Calculated properties

Within HSE06, O<sub>4</sub>PtSn [Fdd2] (remark: doubtful: it includes the strain energy of another functional's geometry) is found to have a ΔE<sub>mix</sub> vs. Pnnm PtO<sub>2</sub> and Pnnm SnO<sub>2</sub> of 3.771 meV per atom.